DFT results

Compound  Symmetry  Case  Theory  Result
stannite Cu2CdSiTe4  -  temperature: 300, grain: 50  Boltzmann equation in r2SCAN  average κ_L at 300 K (BTE, r2SCAN) 4.87 W/(m·K); worst-direction phonon thermal conductivity k_ph at 300 K (Boltzmann transport, r2SCAN) 4.11 W/(m·K); max/min LTC anisotropy at 300 K (DFT-r2SCAN + BTE) 1.28; r2SCAN BTE mode-averaged phonon linewidth normalized by frequency at 300 K 1.52 %; off-diagonal share of the lattice thermal conductivity at 300 K from r2SCAN Boltzmann transport 1.97 %; r2SCAN-BTE mean phonon thermal conductivity κ_ph at 300 K with 50 nm grains 1.88 W/(m·K)
Ti6Ge5  Ibam  -  linear response in r2SCAN  dimensionless e-ph coupling constant 0.77
Zr2O  P312  -  r2SCAN meta-GGA  crystallographic density D_x 6.86 g/cm3; energy above the lowest-energy combination of other phases 28 meV/atom; cohesive energy 6.70 eV/atom; N(E_F) 0.39 per eV per atom
SrAu2O4  I4_1/a  -  r2SCAN0, of the electrons alone, at long wavelengths  birefringence 0.292; refractive index (RI) 2.246
Cu2In2Te3S  C2  -  r2SCAN+rVV10  magnetic moment per atom 0.00 μB/atom
Y6CN2  C2/m  -  r2SCAN meta-GGA  K_0 78 GPa
Mg2IrCu3  R-3m  (10-14) surface  r2SCAN meta-GGA  surface energy σ 1.61 J m⁻²
BaSr2Ti2O7  I4/mmm  -  r2SCAN meta-GGA  formation energy per atom -3.37 eV/atom
CsNdHgSe3  Cmcm  (130) surface plane  r2SCAN meta-GGA  surface energy σ 0.27 J m⁻²
La3BiS6  R-3  -  r2SCAN+rVV10  theoretical electronic band gap 2.60 eV
Bi4MgTe7  P-3m1  (10-13) surface plane  r2SCAN meta-GGA  surface energy σ 0.31 J m⁻²
ferropseudobrookite (FeTi2O5)  -  -  r2SCAN meta-GGA  κ-weighted median phonon MFP (r2SCAN, BTE, 300 K) 45.8 nm; four-phonon contribution to the total scattering rate of heat-carrying phonons at 300 K (BTE, r2SCAN) 9.9 %